DFT results

According to r2SCAN with the RPA's correction, the neutral platinum vacancy (V_Pt) in platinum indium silicide Pt5InSi in P4/mmm, tetragonal has a formation energy of a neutral Pt vacancy including the random phase approximation correction of 0.94 eV.